When Cl occupying the oxygen site in a-InGaZnO4 cooled from the melt at 3 K/ps is calculated with DFT (r2SCAN) (remark: a learned potential made the glass; not checked against measurements), the standard deviation over sites of the reaction energy of filling the O vacancy (from ½Cl2, charge 0 when empty and +1 when filled, Fermi level at the conduction band minimum) is 0.58 eV and the standard deviation over sites of the reaction energy of filling the O vacancy (from ½Cl2, charge +2 when empty and +1 when filled, Fermi level at the conduction band minimum) is 0.72 eV. We ran hybrid DFT (HSE06) on N on O's site in amorphous In-Ga-Zn oxide (In:Ga:Zn = 4:1:1) (remark: a learned potential made the glass; not checked against measurements, and a related check on crystals missed; the sites that gave a value needn't be typical) and found that its standard deviation over sites of the reaction energy of filling the O vacancy (from ½N2, charge +2 when empty and -1 when filled, Fermi level at the conduction band minimum) is 0.58 eV. We ran DFT (r2SCAN) on Cl_O in amorphous In-Ga-Zn-O (In:Ga:Zn = 4:2:3) (remark: a learned potential made the glass; not checked against measurements) and found that its standard deviation over sites of the reaction energy of filling the O vacancy (from ½Cl2, charge 0 when empty and +1 when filled, Fermi level at the conduction band minimum) is 0.20 eV and its standard deviation over sites of the reaction energy of filling the O vacancy (from ½Cl2, charge +2 when empty and +1 when filled, Fermi level at the conduction band minimum) is 0.36 eV. When the F-for-O substitution in amorphous In-Zn oxide with 5 In to every 1 Zn is calculated with HSE06 (relaxed in HSE06) (remark: a learned potential made the glass; not checked against measurements; the sites that gave a value needn't be typical), the standard deviation over sites of the reaction energy of filling the O vacancy (from ½F2, charge +2 when empty and +1 when filled, Fermi level at the conduction band minimum) is 0.50 eV and the standard deviation over sites of the reaction energy of filling the O vacancy (from ½F2, charge 0 when empty and +1 when filled, Fermi level at the conduction band minimum) is 0.72 eV. We ran DFT (r2SCAN) on N on O's site in amorphous In-Ga oxide (In:Ga = 1:1) (remark: a learned potential made the glass; not checked against measurements, and a related check on crystals missed) and found that its standard deviation over sites of the reaction energy of filling the O vacancy (from ½N2, charge 0 when empty and -1 when filled, Fermi level at the conduction band minimum) is 0.53 eV and its standard deviation over sites of the reaction energy of filling the O vacancy (from ½N2, charge +2 when empty and -1 when filled, Fermi level at the conduction band minimum) is 0.95 eV. We ran DD-PBE0 on the N-for-O substitution in amorphous In-Ga oxide with 3 In to every 1 Ga (remark: a learned potential made the glass; not checked against measurements, and a related check on crystals missed; the sites that gave a value needn't be typical) and found that its standard deviation over sites of the reaction energy of filling the O vacancy (from ½N2, charge 0 when empty and -1 when filled, Fermi level at the conduction band minimum) is 0.42 eV. We ran DFT (r2SCAN) on the F-for-O substitution in amorphous In-Zn oxide with 1 In to every 1 Zn (remark: a learned potential made the glass; not checked against measurements) and found that its standard deviation over sites of the reaction energy of filling the O vacancy (from ½F2, charge +2 when empty and +1 when filled, Fermi level at the conduction band minimum) is 0.30 eV. We ran hybrid DFT (HSE06) on F_O in amorphous In-Ga-Zn-O (In:Ga:Zn = 3:1:1) (remark: a learned potential made the glass; not checked against measurements; the sites that gave a value needn't be typical) and found that its standard deviation over sites of the reaction energy of filling the O vacancy (from ½F2, charge 0 when empty and +1 when filled, Fermi level at the conduction band minimum) is 0.55 eV and its standard deviation over sites of the reaction energy of filling the O vacancy (from ½F2, charge +2 when empty and +1 when filled, Fermi level at the conduction band minimum) is 0.53 eV. When N on O's site in amorphous In-Zn oxide (In:Zn = 1:2) is calculated with DD-PBE0 (remark: a learned potential made the glass; not checked against measurements, and a related check on crystals missed), the standard deviation over sites of the reaction energy of filling the O vacancy (from ½N2, charge 0 when empty and -1 when filled, Fermi level at the conduction band minimum) is 0.36 eV and the standard deviation over sites of the reaction energy of filling the O vacancy (from ½N2, charge +2 when empty and -1 when filled, Fermi level at the conduction band minimum) is 1.05 eV. When the F-for-O substitution in amorphous In-Ga oxide with 1 In to every 5 Ga is calculated with HISS (remark: a learned potential made the glass; not checked against measurements), the standard deviation over sites of the reaction energy of filling the O vacancy (from ½F2, charge 0 when empty and +1 when filled, Fermi level at the conduction band minimum) is 0.43 eV and the standard deviation over sites of the reaction energy of filling the O vacancy (from ½F2, charge +2 when empty and +1 when filled, Fermi level at the conduction band minimum) is 0.67 eV. We ran DD-PBE0 on F on O's site in amorphous In-Zn oxide (In:Zn = 1:3) (remark: a learned potential made the glass; not checked against measurements; the sites that gave a value needn't be typical) and found that its standard deviation over sites of the reaction energy of filling the O vacancy (from ½F2, charge 0 when empty and +1 when filled, Fermi level at the conduction band minimum) is 0.35 eV and its standard deviation over sites of the reaction energy of filling the O vacancy (from ½F2, charge +2 when empty and +1 when filled, Fermi level at the conduction band minimum) is 0.41 eV. When N_O in amorphous In-Ga-Zn-O (In:Ga:Zn = 1:2:1) is calculated with hybrid DFT (HSE06) (remark: a learned potential made the glass; not checked against measurements, and a related check on crystals missed; the sites that gave a value needn't be typical), the standard deviation over sites of the reaction energy of filling the O vacancy (from ½N2, charge 0 when empty and -1 when filled, Fermi level at the conduction band minimum) is 0.35 eV and the standard deviation over sites of the reaction energy of filling the O vacancy (from ½N2, charge +2 when empty and -1 when filled, Fermi level at the conduction band minimum) is 0.59 eV. When F occupying the oxygen site in a-In2O3 is calculated with hybrid DFT (HSE06) (remark: a learned potential made the glass; not checked against measurements; the sites that gave a value needn't be typical), the standard deviation over sites of the reaction energy of filling the O vacancy (from ½F2, charge 0 when empty and +1 when filled, Fermi level at the conduction band minimum) is 0.28 eV and the standard deviation over sites of the reaction energy of filling the O vacancy (from ½F2, charge +2 when empty and +1 when filled, Fermi level at the conduction band minimum) is 0.50 eV. When the F-for-O substitution in amorphous In-Zn oxide with 2 In to every 1 Zn is calculated with hybrid DFT (HSE06) (remark: a learned potential made the glass; not checked against measurements; the sites that gave a value needn't be typical), the standard deviation over sites of the reaction energy of filling the O vacancy (from ½F2, charge 0 when empty and +1 when filled, Fermi level at the conduction band minimum) is 0.59 eV. We ran DD-PBE0 on F_O in amorphous In-Ga-Zn-O (In:Ga:Zn = 2:1:2) (remark: a learned potential made the glass; not checked against measurements) and found that its standard deviation over sites of the reaction energy of filling the O vacancy (from ½F2, charge +2 when empty and +1 when filled, Fermi level at the conduction band minimum) is 0.52 eV. When the N-for-O substitution in amorphous In-Ga oxide with 2 In to every 1 Ga is calculated with DD-PBE0 (remark: a learned potential made the glass; not checked against measurements, and a related check on crystals missed; the sites that gave a value needn't be typical), the standard deviation over sites of the reaction energy of filling the O vacancy (from ½N2, charge 0 when empty and -1 when filled, Fermi level at the conduction band minimum) is 0.66 eV and the standard deviation over sites of the reaction energy of filling the O vacancy (from ½N2, charge +2 when empty and -1 when filled, Fermi level at the conduction band minimum) is 0.69 eV. When Cl_O in amorphous In-Ga-Zn-O (In:Ga:Zn = 1:1:2) is calculated with DFT (r2SCAN) (remark: a learned potential made the glass; not checked against measurements), the standard deviation over sites of the reaction energy of filling the O vacancy (from ½Cl2, charge +2 when empty and +1 when filled, Fermi level at the conduction band minimum) is 0.64 eV. We ran DFT (r2SCAN) on N_O in amorphous In-Ga-Zn-O (In:Ga:Zn = 1:1:4) (remark: a learned potential made the glass; not checked against measurements, and a related check on crystals missed; the sites that gave a value needn't be typical) and found that its standard deviation over sites of the reaction energy of filling the O vacancy (from ½N2, charge 0 when empty and -1 when filled, Fermi level at the conduction band minimum) is 0.54 eV and its standard deviation over sites of the reaction energy of filling the O vacancy (from ½N2, charge +2 when empty and -1 when filled, Fermi level at the conduction band minimum) is 0.50 eV. We ran HSE06 (relaxed in HSE06) on N on O's site in amorphous In-Ga-Zn oxide (In:Ga:Zn = 1:3:2) (remark: a learned potential made the glass; not checked against measurements, and a related check on crystals missed) and found that its standard deviation over sites of the reaction energy of filling the O vacancy (from ½N2, charge 0 when empty and -1 when filled, Fermi level at the conduction band minimum) is 0.58 eV and its standard deviation over sites of the reaction energy of filling the O vacancy (from ½N2, charge +2 when empty and -1 when filled, Fermi level at the conduction band minimum) is 0.61 eV. When N_O in amorphous In-Ga-Zn-O (In:Ga:Zn = 5:1:3) is calculated with hybrid DFT (HSE06) (remark: a learned potential made the glass; not checked against measurements, and a related check on crystals missed; the sites that gave a value needn't be typical), the standard deviation over sites of the reaction energy of filling the O vacancy (from ½N2, charge 0 when empty and -1 when filled, Fermi level at the conduction band minimum) is 0.87 eV and the standard deviation over sites of the reaction energy of filling the O vacancy (from ½N2, charge +2 when empty and -1 when filled, Fermi level at the conduction band minimum) is 0.88 eV. We ran DD-PBE0 on F_O in amorphous In-Ga-Zn-O (In:Ga:Zn = 3:2:1) (remark: a learned potential made the glass; not checked against measurements) and found that its standard deviation over sites of the reaction energy of filling the O vacancy (from ½F2, charge 0 when empty and +1 when filled, Fermi level at the conduction band minimum) is 0.33 eV and its standard deviation over sites of the reaction energy of filling the O vacancy (from ½F2, charge +2 when empty and +1 when filled, Fermi level at the conduction band minimum) is 0.31 eV. When F on O's site in amorphous In-Zn oxide (In:Zn = 1:5) is calculated with HSE06 (relaxed in HSE06) (remark: a learned potential made the glass; not checked against measurements; the sites that gave a value needn't be typical), the standard deviation over sites of the reaction energy of filling the O vacancy (from ½F2, charge 0 when empty and +1 when filled, Fermi level at the conduction band minimum) is 0.15 eV and the standard deviation over sites of the reaction energy of filling the O vacancy (from ½F2, charge +2 when empty and +1 when filled, Fermi level at the conduction band minimum) is 0.39 eV. We ran HSE06 (relaxed in HSE06) on the F-for-O substitution in amorphous In-Ga oxide with 1 In to every 2 Ga (remark: a learned potential made the glass; not checked against measurements) and found that its standard deviation over sites of the reaction energy of filling the O vacancy (from ½F2, charge 0 when empty and +1 when filled, Fermi level at the conduction band minimum) is 0.50 eV and its standard deviation over sites of the reaction energy of filling the O vacancy (from ½F2, charge +2 when empty and +1 when filled, Fermi level at the conduction band minimum) is 0.67 eV.